formula, space group, case, functional, remark, result
GaInZnO4, R3m, "substitutional iron on the zinc site, ordered configuration, +2 charge state, 4 unpaired spins, carrier scattering excluded, defect density 1e20 cm⁻³", HSE06 (partly with r2SCAN force constants) + T-matrix and Boltzmann transport, "the same calculation in r2SCAN missed its lab check on dopants that give free carriers; the defect's scattering is probably a little low; leaves out scattering by the defect's spin or reorientation; the real, disordered material conducts heat much less well", mean phonon-defect scattering rate τ⁻¹ at 0.5 THz from the force-constant perturbation V_K alone 0.033 ns⁻¹; mean phonon-defect scattering rate τ⁻¹ at 1 THz from the force-constant perturbation V_K alone 0.48 ns⁻¹; mean phonon-defect scattering rate τ⁻¹ at 1.5 THz from the force-constant perturbation V_K alone 2.8 ns⁻¹; mean phonon-defect scattering rate τ⁻¹ at 2 THz from the force-constant perturbation V_K alone 17 ns⁻¹; mean phonon-defect scattering rate τ⁻¹ at 3 THz from the force-constant perturbation V_K alone 61 ns⁻¹; mean phonon-defect scattering rate τ⁻¹ at 4 THz from the force-constant perturbation V_K alone 63 ns⁻¹
gas-phase reaction GaCl2(acac) → GaCl2 + acac, -, acac: acetylacetonato, a collision-limit estimate on PBE0-D3(BJ), not checked against measurements, log₁₀ of the upper-bound high-pressure-limit rate coefficient in s⁻¹ at 200 °C -25.6; log₁₀ of the upper-bound high-pressure-limit rate coefficient in s⁻¹ at 300 °C -17.4; log₁₀ of the upper-bound high-pressure-limit rate coefficient in s⁻¹ at 400 °C -11.7
"tBuNH2 adsorbed on hydroxylated monoclinic ZrO2(-111), with 4.5 bridging OH per nm²", -, "molecular adsorption, coverage 0.75 nm⁻²", r2SCAN+rVV10 in VASP, not checked against measurements, "electronic adsorption energy ΔE_ads, exothermic negative -1.45 eV"
gas-phase dissociative ionization e⁻ + SnCl2(OMe2) → SnCl(OMe2)⁺ + Cl + 2 e⁻, -, -, PBE0-D3(BJ)//ωB97X-D3(BJ), not checked against measurements, thermochemical threshold E_th(0 K) 10.15 eV
Si2Cl6(ads) on bare monoclinic-phase HfO2(-111), -, "coverage 0.76 per nm², reacted: split into Si2Cl4 (on Hf and O) and 2 × Cl (on Hf), 2 Si-Cl bonds opened", RPBE-D3//r2SCAN+rVV10, not checked against measurements; other products may be lower, "ΔE_ads, reactive, from the gas phase (exothermic < 0) -3.17 eV"
thermal ALD cycle RuO4 → Al(N(CH3)2)3 → H2 for RuAl on the Al-terminated (100) face of RuAl, -, "doses: 10 Pa for 2 s then 100 Pa for 10 s then 100 Pa for 10 s, with 5 s purges", a mean-field microkinetic model on r2SCAN+rVV10//rev-vdW-DF2 (worse than guessing on published processes), "this model missed its lab check; saturation is unsure, as dense layers rebuild the surface; no growth of RuAl, with solid Al2O3 favoured; that may be false, as this functional puts deposition too far uphill", net growth per cycle (GPC) of Al at 200 °C 0.00 atoms/nm²; net growth per cycle (GPC) of Ru at 200 °C 0.00 atoms/nm²
"AlMe2Cl adsorbed on bare Ge(111), with adatoms and rest atoms (2×2)", -, "molecular adsorption, coverage 0.60 nm⁻²", r2SCAN+rVV10, this method missed its lab check, ΔE_ads relative to ½ [Al(CH3)2Cl]2(g) -0.42 eV
TiSi2, Fddd, "B at a vacancy trap on the Ti sublattice, B coordinated by 4 Si and 2 Ti", r2SCAN, -, net Bader charge of boron -2.07 e; volume of the B atom's Bader basin 14.2 Å³
"thermal ALD of TiAl on Al-terminated γ-TiAl(110) from Ti(CH3)Cl3, then AlH3(N(CH3)3)", -, "doses: 10 Pa for 2 s then 100 Pa for 10 s, with 5 s purges", a mean-field microkinetic model on optB88-vdW//rev-vdW-DF2 (worse than guessing on published processes), "this model missed its lab check; growth from the precursor alone may be false; the model has no sink for the precursor's carbon, so any that stays limits growth; some by-products' volatility is assumed; saturation is unsure, as dense layers rebuild the surface; the cycles deposit an excess of the co-reactant's metal, off the film's composition; the amount may depend on the film's assumed reach; the co-reactant alone keeps depositing its own metal; the precursor alone deposits more if its residues can form a compound", net growth per cycle (GPC) of Al at 300 °C 62 atoms/nm²; net growth per cycle (GPC) of Ti at 300 °C 11 atoms/nm²; net growth per cycle (GPC) of Al at 400 °C 2100 atoms/nm²; net growth per cycle (GPC) of Ti at 400 °C 16 atoms/nm²
pristine (100) surface of TiN, -, "bis(cyclopentadienyl)dimethylhafnium adsorbed, A = 1.16 nm² per cell", transition-state theory on rev-vdW-DF2//r2SCAN+rVV10, not checked against measurements, Arrhenius activation energy of molecular desorption at 250 °C 0.70 eV; decadic logarithm of the molecular desorption rate constant in s⁻¹ at 150 °C 9.8; decadic logarithm of the molecular desorption rate constant in s⁻¹ at 250 °C 11.4; decadic logarithm of the molecular desorption rate constant in s⁻¹ at 350 °C 12.4
HfZrO4, Pc, "Ta on Hf's site, polar orthorhombic phase, Hf and Zr in alternate (001) planes, charge +1", r2SCAN, -, q_Bader(O) for one atom 3.4 Å from the defect center -1.31 e; average partial charge from Bader analysis of 2 zirconium atoms 3.5 Å away from the defect center 2.67 e; average partial charge from Bader analysis of 2 hafnium atoms 3.5 Å away from the defect center 2.66 e; q_Bader(Zr) for one atom 3.7 Å from the defect center 2.68 e; q_Bader(Hf) for one atom 3.8 Å from the defect center 2.66 e
"threefold-coordinated Si with two C and one N neighbours and an unpaired dangling bond, near the nitrided SiO₂/4H-SiC(112̄0) interface", -, "0.6 Å into the 4H-SiC from interface 1, total charge 0, reaction: Si• + H2O → Si-OH + H", r2SCAN+rVV10, "one path at one site in one model; an end point may not be fully relaxed; more than one step, with one saddle converged; not checked against measurements", activation energy of the forward reaction 0.84 eV
wurtzite AlN, P63mc, "substitutional germanium on the aluminum site complexed with substitutional oxygen on the nitrogen site, most stable configuration of each charge state", r2SCAN, not checked against measurements, "transition level ε(0/-2) measured from the VBM 4.77 eV; rate of change with pressure of E_T − E_V for the (0/-2) level 24 meV/GPa; pressure dependence of the (0/-2) level depth below E_C, d(E_C − E_T)/dP 19 meV/GPa"
Cl substituting for Si at the metastable form of the coincidence interface of C54 TiSi2(001) with N-terminated wurtzite AlN(000-1), -, "area per solute 0.79 nm², commensurate at 4:9 surface cells, twist angle of 0.1°, in-plane strains of 2.5% and 1.9% in AlN, lattice axes labelled a < b < c", r2SCAN, "not checked against measurements; an idealized interface, with no sites tried inside the AlN; the clean interface may be only metastable; the solute relaxes over 1 Å off that site", "solute binding energy at the most stable site relative to a substitutional site in bulk TiSi2, negative if bound -2.00 eV"
VSi2, P6222, "neutral missing vanadium atom, Δμ_V = 0 relative to the pure element", r2SCAN+rVV10 on rescaled r2SCAN geometries, not checked against measurements, ΔE_f 3.36 eV
amorphous In-Ga-Zn oxide (In:Ga:Zn = 3:1:2), -, "O atom (bonded to 3 In and 1 Zn at 1.95 to 2.23 Å), defect-free, quenched sample 5", LAK on r2SCAN geometries, such values missed their lab check; a learned potential made the glass, nuclear quadrupole coupling constant C_Q of ¹⁷O -0.64 MHz
the gas-phase oxidative addition Mo(CO)5 + SiH4 → MoH(SiH3)(CO)5, -, -, PBE0-D3(BJ)//ωB97X-D3(BJ), the same calculation in ωB97M-V missed its lab check on activation energies; a far lower saddle may exist, 298 K enthalpy of the transition structure for elementary step 2 of 2 on the singlet PES relative to infinitely separated reactants 20.5 kJ/mol
Al3Ni2, P-3m1, "vacancy-mediated Ni self-diffusion jump, jump vector (0.33, 0.67, 0.71) in fractional coordinates, jump length 4.15 Å", PBEsol, not checked against measurements; the jump passes through an intermediate minimum, migration energy E_m 2.43 eV
(42-61) twin in hexagonal close-packed ruthenium, -, -, r2SCAN, this method missed its lab check, grain boundary energy per unit area 2.023 J/m2; interfacial excess volume per unit area 0.30 angstrom
Ni substituting for one Pd atom in the first layer of the Pd(100) surface, -, -, r2SCAN+rVV10 on rescaled rev-vdW-DF2 geometries, "the same calculation in rev-vdW-DF2 missed its lab check on pure metals; magnetic, but relaxed without spin; reference state: magnetic, but relaxed without spin", "E_seg (vs. equivalent site 3.9 Å deep, negative when this site is preferred) 0.24 eV"
wurtzite Al0.67Sc0.33N containing 16.7 at.% boron relative to total cations, -, "fully relaxed, single Al24Sc16B8N48 SQS", r2SCAN+rVV10, -, "average Born dynamical charge of N transverse to the c axis -2.79 e; mean Z*_∥(N), parallel to c -2.90 e"
CsHgBr3, Pm-3m, r2SCAN structure, PBEsol + Boltzmann transport with a constant mean free path, "not checked against measurements; without dispersion, so weakly bound layers or chains may lie too far apart", "Δρ_⊥/ρ_0 (orbital, averaged over three axes, Bλ = 100 T·nm) 2.2 %; Δρ_⊥/ρ_0 (orbital, averaged over three axes, Bλ = 1000 T·nm) 70 %; longitudinal Lorentz-force magnetoresistance Δρ/ρ_0 (three-axis mean, B × mean free path = 100 T nm) 0.19 %; longitudinal Lorentz-force magnetoresistance Δρ/ρ_0 (three-axis mean, B × mean free path = 1000 T nm) 0.90 %"
N transfer from adsorbed HfNF to the Hf/N-terminated HfN(100) surface to give HfF* and N*, -, -, rev-vdW-DF2, the saddle has no imaginary mode on a rigid slab; the program warned about an electronic state, "Hf–N distance in the transition state, breaking bond 3.23 angstrom; q_ads(TS), net Bader charge -1.07 e; ΔE_ZPE‡ for the forward reaction -0.03 eV"
wurtzite Al0.67Sc0.33N containing 8.33 at.% lanthanum relative to total cations, -, "(0001) epitaxial film, 0% biaxial strain, alloy modeled by one Al28Sc16La4N48 SQS", r2SCAN, the same calculation in HSE06 missed its lab check, calculated VBM–CBM gap (counting any defect levels) 3.00 eV